## monoclinic MgPbCl2Br2 (Cm, no. 8)
PET-OMat-S+D3(BJ) (machine-learned potential) results
remark: without LO-TO splitting
highest optical phonon frequency at Γ: 257 cm⁻¹

## rhombohedral Ag3AsO3 (R3c, no. 161)
SevenNet-0 (machine-learned potential) results
Hill shear modulus: 18.86 GPa
modulus of elasticity (Hill average): 51.57 GPa
elastic stiffness coefficient c11: 84.99 GPa
elastic stiffness coefficient c12: 47.81 GPa
elastic stiffness coefficient c13: 53.84 GPa
elastic stiffness coefficient c33: 109.0 GPa

## trigonal SnSeTe (P3m1, no. 156)
PBE+D3(BJ) results
mean density of states in a window of roughly ±0.2 eV centred on EF: 0.507 states/eV per atom
mean Fermi velocity ⟨vF⟩: 6.941 10⁵ m/s

## HfWS2Se2, sheet
MS2 results
remark: doubtful: it includes the strain energy of another functional's geometry
ΔEf: -0.90 eV per atom

## monoclinic Mn-Fe-Pt compound MnFePt (Cm, no. 8)
vdW-DF results
remark: doubtful: it includes the strain energy of another functional's geometry
ΔEf: -0.02 eV per atom

## cubic Fe-Co compound FeCo3 (Pm-3m, no. 221)
PBE results
remark: without LO-TO splitting
highest optical phonon frequency at Γ: 290 cm⁻¹

## rhombohedral Sr3MgPtO6 (strontium magnesium platinum oxide) (R-3c, no. 167), uniaxial strain ε = -1.6% along [1-100]
HSE06@PBE results
calculated direct gap Eg,dir: 4.592 eV

## orthorhombic Ca4Ni6MoO16 (calcium nickel molybdenum oxide) (Fmm2, no. 42)
r2SCAN results
largest local magnetic moment (spin contribution): 1.840 μB